Computed values

[r2SCAN+rVV10] clean MgO(100) with adsorbed HCl, coverage 0.71 per nm², reacted: split into Cl (on Mg) and H (on O), 1 Cl-H bond opened: shortest Cl-Mg bond length between adsorbate and surface = 2.48 angstrom, shortest H-O bond length between adsorbate and surface = 1.01 angstrom, shortest H-bond distance r(H···Cl), surface O-H donor = 1.92 angstrom